DFT results

## CdCu<sub>6</sub>In in P-6m2
DFT (PBEsol) results
remark: doubtful
density of states within about 0.2 eV of the Fermi energy: 0.349 states/eV per atom